Mo3ReS6Se2 (#156) was studied in PBE+D3(BJ), where its E_form equals -0.79 eV/atom. Cu3AgBr4 (#215) was studied in GGA-PBEsol, where its C44 equals 10.42 GPa, its ν (Hill average) equals 0.425, its polycrystalline longitudinal elastic wave velocity vl equals 3.303 km/s, its S-wave velocity of the polycrystalline material equals 1.192 km/s and its Debye temperature derived from elastic moduli equals 140.8 K. Within HSE06@PBE, a sheet of MoO3 (+1% biaxial strain in its plane) is found to have an electron affinity χ of 6.02 eV. Within PET-OMAD-S (machine-learned potential), ordered Mg0.5Zn0.5 (#221) is found to have a V/N of 17.2 A^3/atom.